Simulation summary

formula  symmetry  method  bulk modulus [GPa]
Eu3Bi2 intermetallic  No. 164  SevenNet-0 (machine-learned potential)  29